Calculations on trigonal Al3 B1 Ga1 In4 N12 Sc3 (P3) with r2SCAN+D3(BJ)-ATM yield a heat of formation of -0.95 eV/atom.

With MACE-MPA-0 (machine-learned potential), we obtain for CdHfO3 (R32) a heat of formation of -2.65 eV/atom.

Calculations on Ni2GeSi (Pmn21) with LDA (remark: doubtful: it includes the strain energy of another functional's geometry) yield a heat of formation of -0.47 eV/atom.

With PBEsol, we obtain for LaB2O4Br (P-1) a heat of formation of -2.75 eV/atom.

Measurements on CdCu2 (MgZn2 type (C14), P63/mmc) find a formation enthalpy of -6.4 kJ/mol (298 K). With PET-MAD-S 1.6 (machine-learned potential), we obtain for tetragonal CdCu2 intermetallic (I4/mmm) a heat of formation of 0.05 eV/atom.

With r2SCAN, we obtain for orthorhombic Th2FeReB8 (thorium iron rhenium boride) (Amm2) a heat of formation of -0.55 eV/atom.

In the lab, GeSe (Pnma) shows a formation enthalpy of -50.3 kJ/mol (298.15 K, fluorine combustion calorimetry). With r2SCAN+rVV10, we obtain for α-GeSe (Pnma) (remark: doubtful: it includes the strain energy of another functional's geometry) a heat of formation of -0.21 eV/atom.

Calculations on monoclinic Al4 As2 P1 Sb1 (Cm) with PET-MAD-S 1.6 (machine-learned potential) yield a heat of formation of -0.51 eV/atom.

With MACE-MPA-0 (machine-learned potential), we obtain for monoclinic O6 Se2 Ti1 (P21/c) a heat of formation of -1.69 eV/atom.

With LDA, we obtain for orthorhombic Ge1 Pd2 Si1 (Pmc21) (remark: doubtful: it includes the strain energy of another functional's geometry) a heat of formation of -0.55 eV/atom.

With PBE, we obtain for trigonal TaNb2Ru9 intermetallic (P-3m1) (remark: doubtful: it includes the strain energy of another functional's geometry) a heat of formation of -0.13 eV/atom.

Calculations on cubic Ba1 O6 Sr1 Ti1 Zr1 (F-43m) with LDA yield a heat of formation of -3.62 eV/atom.

Calculations on MgTaNbO6 (P-421m) with PBEsol yield a heat of formation of -2.84 eV/atom.

With PET-OMat-S (machine-learned potential), we obtain for orthorhombic As1 Ga2 Sb1 (Pmc21) a heat of formation of -0.21 eV/atom.

When CsCl (Pm-3m) is measured, the formation enthalpy is -443.04 kJ/mol (298 K). With r2SCAN, we obtain for alpha-CsCl (Pm-3m) a heat of formation of -2.24 eV/atom.

When HfSi (Pnma) is measured, the formation enthalpy is -34 kcal/mol (298 K, listed as formation energy). With PW91, we obtain for hexagonal HfSi (hafnium silicide) (P63/mmc) a heat of formation of -0.46 eV/atom.

Calculations on monoclinic HfZrO4 (hafnium zirconium oxide) (P21) with PW91 (remark: doubtful: it includes the strain energy of another functional's geometry) yield a heat of formation of -3.58 eV/atom.

Calculations on a two-dimensional crystal of monoclinic HfSnSe4 (hafnium tin selenide) (P2/m) (1 layer) with LDA (remark: doubtful: it includes the strain energy of another functional's geometry) yield a heat of formation of -0.75 eV/atom.

Calculations on monoclinic InAl3O6 (indium aluminum oxide) (Cm) with PBEsol yield a heat of formation of -2.69 eV/atom.

With PET-OMAD-S (machine-learned potential), we obtain for hexagonal K2NaSb (potassium sodium antimonide) (P63mc) a heat of formation of -0.38 eV/atom.

With r2SCAN, we obtain for cubic RbTlCl3 (rubidium thallium chloride) (Fm-3m) a heat of formation of -1.48 eV/atom.

With PBE, we obtain for monoclinic CoNiSi2 (cobalt nickel silicide) (P21) a heat of formation of -0.52 eV/atom.

With PBE, we obtain for rhombohedral K1 O12 P3 Sn4 (R3c) a heat of formation of -1.96 eV/atom.

With PBE, we obtain for rhombohedral Br1 Cl1 Cs2 (R-3m) (remark: doubtful: it includes the strain energy of another functional's geometry) a heat of formation of -1.92 eV/atom.

With PBE, we obtain for hexagonal TaVN2 (tantalum vanadium nitride) (P-6) (remark: doubtful: it includes the strain energy of another functional's geometry) a heat of formation of -1.12 eV/atom.

Calculations on a sheet of WSSe (P-3m1) (1 layer) with PBE (remark: doubtful: it includes the strain energy of another functional's geometry) yield a heat of formation of -0.69 eV/atom.

With PBE+D3(BJ), we obtain for a two-dimensional crystal of monoclinic Bi5 Sb1 Se1 Te8 (Cm) (1 layer) a heat of formation of -0.14 eV/atom.

With SevenNet-0 (machine-learned potential), we obtain for cubic PdSe2 (palladium selenide) (Pa-3) a heat of formation of -0.28 eV/atom.

With r2SCAN+rVV10, we obtain for a two-dimensional crystal of monoclinic Pt1 S2 Se2 Sn1 (P2/m) (1 layer) a heat of formation of -0.46 eV/atom.

With PBE, we obtain for monoclinic Al1 As2 Ga5 Sb4 (C2) a heat of formation of -0.22 eV/atom.

Calculations on rhombohedral TiBiRu2O6 (titanium bismuth ruthenium oxide) (R3) with r2SCAN+rVV10 (remark: doubtful: it includes the strain energy of another functional's geometry) yield a heat of formation of -1.64 eV/atom.

In experiments on Zn3P2 (P42/nmc), the formation enthalpy is -159.1 kJ/mol (298 K). With rSCAN, we obtain for cubic Zn3P2 (zinc phosphide) (Ia-3) (remark: doubtful: it includes the strain energy of another functional's geometry) a heat of formation of -0.24 eV/atom.